DFT results

At the DFT-LDA level, Co3Si2Ge (space group No. 164) (remark: doubtful: it includes the strain energy of another functional's geometry) shows a mixing energy relative to CoSi and CoGe in the Pm-3m structure of 27.64 meV per atom.